First-principles data

[DFT-PBEsol] Fe grain-boundary diffusion in fcc Cu along the Σ5 (310)[001] symmetric tilt boundary (remark: the same calculation in r2SCAN missed its lab check): Q ∥ [001] (incl. any defect formation) = 0.84 eV, Q ∥ [1-30] (incl. any defect formation) = 1.21 eV, activation energy in the easiest direction minus the bulk value = -1.33 eV, ΔQ + E_seg for the direction of lowest activation energy, with ΔQ = Q_gb − Q_bulk = -1.44 eV